Computed values

- bare W(110), surface W atom (bonded to 10 W, and to 2 C of the adsorbate; level with the adsorbate-free surface's top heavy atom) beside the adsorbed product of the step W(CO)5* → W(CO)4* + CO* (earlier: W(CO)6 dissociates at its bond to CO), coverage 0.88 per nm²: PBEsol ΔSCF on r2SCAN+rVV10 geometries (remark: its lab check passed, but had no case like this; the product may have lower forms) core-level W 4f7/2 binding energy (from the Fermi level, calibrated to one measured line) 31.08 eV, core-level W 4f7/2 binding-energy shift (relative to the substrate's own line) -0.31 eV